formula, space group, method, remark, magnetic moment [μB per atom]
tetragonal IrFeMn₄, P4mm, r²SCAN, -, 0.5
Cs2AgBiBr6, Fm-3m, r²SCAN, -, 0.0
orthorhombic Ni₂Co₅V, Pmmm, r²SCAN, -, 1.2
LiBiS2, I41/amd, GGA-PBE, -, 0.0
cubic PtBiSe, P2₁3, r²SCAN, -, 0.0
UO2Br, Cmcm, r2SCAN+rVV10, -, 0.0
orthorhombic ZnNa₂Si₂O₆, Fdd2, r²SCAN, -, 0.0
tetragonal Ta₂SrRb₂O₇, I4/mmm, PBE0, -, 0.0
hexagonal Mn₃NaTe₄, P6₃/mmc, r²SCAN, the magnetic order is undecided, 0.0
hexagonal BP, P6₃/mmc, r²SCAN, -, 0.0
Ta2WC3, P63/mmc, r²SCAN, -, 0.0
hexagonal ZnKAs, P6̄m2, r2SCAN+rVV10, -, 0.0
Hf2TaWNi4, P4/mmm, r²SCAN, -, 0.0
cubic Pd₂Yb, Fd3̄m, r²SCAN, -, 0.0
cubic Rh₄GaLiO₈, F4̄3m, r²SCAN, the magnetic order is undecided, 0.0
monoclinic Mg₅Li₂B₄N₈, C2, r²SCAN, -, 0.0